- (2×1) Si(100) with one chlorine atom chemisorbed on each atom of the surface dimers, etch step (*Si)2(*SiCl)CCl + HCl(g) → (*Si)2CHCl + *SiCl2 (HCl breaking the C-Si dimer bond; C in place of the reacting Si atom), computational cell spanning 1.18 nm² in the surface plane: HSE06-D3(BJ)//r2SCAN+rVV10 (remark: r2SCAN+rVV10 missed its lab check on barriers; a lower path may exist) activation barrier (from the adsorbed state) 1.87 eV, transition-state energy (relative to the separated reactants) 1.70 eV, reverse barrier 3.14 eV, overall barrier (largest rise from any state to a later one) 1.87 eV